First-principles data

DD-PBE0 predicts that an O vacancy in amorphous In-Ga-Zn oxide (In:Ga:Zn = 2:3:1) (mean over sites) (remark: a learned potential made the glass; not checked against measurements; in r2SCAN it would probably ionise first at most sites; a larger cell would probably lower r2SCAN's barrier at most sites) has a lowest single-hop vacancy migration barrier, charge 0 of 1.97 eV. ωB97M-V//ωB97X-D3(BJ) predicts that the reactant complex of the gas-phase abstraction WF6 + SiH3 → WF5 + SiH3F (doublet) (remark: not checked against measurements; strong spin-orbit coupling is left out) has a ΔH(298 K) relative to separated reactants of 0.5 kJ mol⁻¹.